DFT results

α-cristobalite SiO$_{2}$(101) surface with 4.9 single silanols/nm², etch step (*O)Si(OH)3 + H2O(g) + NH3(g) → *OH + NH3(g) + Si(OH)4(g) (H2O breaking the last Si-O back bond, with NH3 as the proton's relay; once the site has reacted with 2 H2O), supercell cross-section 1.63 nm² by r2SCAN+rVV10 -> length of the new O-H bond in the product 0.97 Å